First-principles data

Fe5ZnAl2 (I4/mmm) / r2SCAN / magnetisation 1.43 T / spin polarisation at Fermi level -57 %
HfNbMo4 (Cmmm) / r2SCAN / mean Bader basin volume (Hf) 13.9 Å³ / mean Bader basin volume (Nb) 15.9 Å³ / mean Bader basin volume (Mo) 17.7 Å³